Simulation summary

formula & space group & case & theory & net spin moment of the cell [μB] & largest spin moment on one atom [μB] \\
\hline
Sr3V2O8 & R-3m & Cu substituting for V, 1 in 4 & r2SCAN+rVV10 & 2 & 0.731 \\